Calculated properties

Within r2SCAN+D3(BJ), GeSbSe$_3$ [R$\bar{3}$] is found to have an energy of formation of -0.3 eV per atom.
Bi4S3O4 [Amm2] was studied in PBEsol, where its energy of formation equals -0.9 eV per atom.
Sr2AuN [R-3m] was studied in WC, where its energy of formation equals -0.8 eV per atom.
beta-MoO3 [P21/c] was studied in BEEF-vdW, where its energy of formation equals -2.0 eV per atom. In the lab, MoO3 (Pnma) shows a formation enthalpy of -174 kcal/mol (298 K).